Simulation summary

* triclinic AlNaP2S3Se3 [P1, No. 1]: optB88-vdW mean electron effective mass 0.36 electron masses
* tetragonal Fe2MnNi [I4/mmm, No. 139]: r²SCAN (remark: doubtful: it relaxed to a cell whose proportions differ from the given one's by over 8%) lowest optical phonon at the zone centre (negative if imaginary) 174.4 cm⁻¹